Calculated properties

Crystal, Space group, System, Functional, Remark, ¹⁷O principal hyperfine coupling constant (smallest in magnitude) [MHz], Intermediate-magnitude principal value of the ¹⁷O hyperfine tensor [MHz], Largest-magnitude principal value of the ¹⁷O hyperfine tensor [MHz], Core-polarization contribution to the ¹⁷O isotropic hyperfine coupling constant [MHz]
bixbyite indium oxide, -, "C substitutional on O paired with a F substitutional on O, charge 0, spin 1/2, about C1 symmetry, nucleus: O with 4 In at 2.14 to 2.33 Å, 2.79 Å from the atom with the most spin", hybrid DFT (HSE06), this charge is never the stable one, -28.0, -28.5, -75.0, 12.9
monoclinic hafnium oxide, #14, "C substitutional on O paired with a Nb substitutional on Hf, charge +2, spin 1/2, on the O site with 3 Hf at a mean 2.08 Å, about C1 symmetry, nucleus: O with 1 Nb at 1.99 Å and 2 Hf at 2.12 to 2.20 Å, 2.59 Å from the atom with the most spin", hybrid DFT (HSE06), -, -2.79, -3.10, -33.2, 8.21